DFT results

According to PBEsol, Ga substituting for Zn (site 3 of 3) in CdZn5Te6 (space group P-4m2) (1 in 10) (remark: doubtful) has a substitution energy E_sub of 0.98 eV.
According to PET-MAD-S 1.6 (machine-learned potential), Ga on the Al site (Ga_Al) (6-fold site) in Pt2Al3 (space group P-3m1) (1 out of 27) has a substitution energy E_sub of 0.77 eV.
According to r²SCAN, Y substituting for Ba (18-fold site) in Ba3Ir4Ge16 (space group Fmmm) (1 in 6) has a substitution energy E_sub of 0.70 eV.
According to MACE-MPA-0 (machine-learned potential), O on the C site (O_C) in Hf2Ti2CN3 (space group P4/mmm) (1 out of 4) has a substitution energy E_sub of -3.40 eV.
According to LDA, Br substituting for O (next to 1 Ir) in Ba2IrO4 (space group I4/mmm) (1 in 20) (remark: doubtful: it includes the strain energy of another functional's geometry) has a substitution energy E_sub of 2.47 eV.
At the PET-OMat-S+D3(BJ) (machine-learned potential) level, Ga on the Cd site (Ga_Cd) in AgCdAlTe3 (space group Cm) (1 out of 6) shows a substitution energy E_sub of 0.61 eV.
At the r2SCAN+SOC level, Ge on the Si site (Ge_Si) (5-fold site) in Sr2Au4ZnSi3 (space group C222) (1 out of 9) (remark: doubtful: it includes the strain energy of another functional's geometry) shows a substitution energy E_sub of -0.01 eV.
At the PBEsol level, Bi on the Mg site (Bi_Mg) (site 1 of 2) in Mg3Pb5S8 (space group Amm2) (1 out of 6) (remark: doubtful: it relaxed to a cell whose proportions differ from the given one's by over 8%) shows a substitution energy E_sub of 2.62 eV.
At the r²SCAN level, Sb on the As site (Sb_As) in Ta4AuC2As (space group P-6m2) (1 out of 4) shows a substitution energy E_sub of 1.85 eV.
According to HSE06, Ga on the In site (Ga_In) in CaInB2O6 (space group R-3) (1 out of 4) has a substitution energy E_sub of -0.23 eV.
According to r²SCAN, Ga on the Hg site (Ga_Hg) in ordered Cd0.75Hg0.25Te (space group Amm2) (1 out of 4) (remark: doubtful) has a substitution energy E_sub of 0.13 eV.
According to SevenNet-l3i5 (machine-learned potential), F on the O site (F_O) (3-fold site) in fergusonite-type europium orthotantalate (1 out of 16) has a substitution energy E_sub of -2.49 eV.
At the TPSS level, Ga on the Al site (Ga_Al) (next to 3 Al and 5 Au) in Sr2Au5Al5 (space group Pmmm) (1 out of 10) (remark: doubtful: it includes the strain energy of another functional's geometry) shows a substitution energy E_sub of 0.13 eV.
At the HSE06 level, Rh on the Sn site (Rh_Sn) in Au5Sn (space group R32) (1 out of 4) (remark: doubtful) shows a substitution energy E_sub of 0.94 eV.
According to PBEsol, P substituting for Ge in Si7C5Ge2 (space group Imm2) (1 in 4) has a substitution energy E_sub of -0.69 eV.
According to PBEsol, Se on the Cu site (Se_Cu) in stannite Cu2CdSiTe4 (space group I-42m) (1 out of 8) has a substitution energy E_sub of 1.59 eV.
At the BEEF-vdW level, Ag on the Ru site (Ag_Ru) in Ru2B3 (space group P6_3/mmc) (1 out of 16) shows a substitution energy E_sub of 4.36 eV.
At the PBEsol level, Cu on the Al site (Cu_Al) (next to 1 C and 3 N) in Al8C3N4 (space group R-3m) (1 out of 24) shows a substitution energy E_sub of 4.77 eV.
At the HSE06 level, V substituting for Nb in Cu3Nb2O8 (space group P-1) (1 in 4) (remark: not the ground state; doubtful: it includes the strain energy of another functional's geometry) shows a substitution energy E_sub of 1.72 eV.
According to r²SCAN, Sr on the Lu site (Sr_Lu) in M'-type lutetium tantalate (1 out of 4) has a substitution energy E_sub of 4.67 eV.
According to r²SCAN, S substituting for Te (site 3 of 4) in Zn2SeTe (space group P3m1) (1 in 12) has a substitution energy E_sub of -0.84 eV.
According to r2SCAN+D3(BJ)-ATM, a Re substitutional (Re_Pd) in fcc palladium (1 out of 27) has a substitution energy E_sub of -0.10 eV.
According to r²SCAN, P on the Se site (P_Se) (next to 1 Ca, 4 Mg and 1 Mn) in CaMg2MnSe4 (space group Fmmm) (1 out of 16) has a substitution energy E_sub of 2.23 eV.
According to PBEsol, Ge on the As site (Ge_As) (next to 2 Al and 2 Ga) in ordered Ga0.75Al0.25As (space group P-4m2) (1 out of 16) (remark: doubtful) has a substitution energy E_sub of 1.39 eV.
At the MACE-MPA-0 (machine-learned potential) level, O substituting for N (site 3 of 4) in InGaN2 (space group Pc) (1 in 16) shows a substitution energy E_sub of -2.45 eV.
At the r²SCAN level, Bi on the Mo site (Bi_Mo) in BaMoO3 (space group P6_3/mmc) (1 out of 8) shows a substitution energy E_sub of 3.28 eV.
According to r2SCAN+rVV10, Mo on the Nb site (Mo_Nb) (site 1 of 5) in TiNb10 (space group C2/m) (1 out of 30) has a substitution energy E_sub of -0.23 eV.
According to HSE06, In substituting for Hf in Hf2S (space group P63/mmc) (1 in 16) (remark: doubtful: it includes the strain energy of another functional's geometry) has a substitution energy E_sub of 1.24 eV.
At the PBEsol level, Ga substituting for Sn (site 1 of 3) in AuSn4Sb3 (space group Pmn21) (1 in 16) shows a substitution energy E_sub of -0.07 eV.
According to BLYP, Sr on the Rb site (Sr_Rb) in RbKAgP (space group Amm2) (1 out of 8) (remark: doubtful: it includes the strain energy of another functional's geometry) has a substitution energy E_sub of 0.08 eV.
According to r2SCAN+SOC, P on the C site (P_C) (next to 4 Si) in ordered Ge1.5Si5.5C (space group P1) (1 out of 4) (remark: doubtful: it includes the strain energy of another functional's geometry) has a substitution energy E_sub of -1.39 eV.
According to PET-OMat-S (machine-learned potential), Cl on the Se site (Cl_Se) (6-fold site) in SrCaMnSe3 (space group Cmcm) (1 out of 18) (remark: not the ground state) has a substitution energy E_sub of 0.01 eV.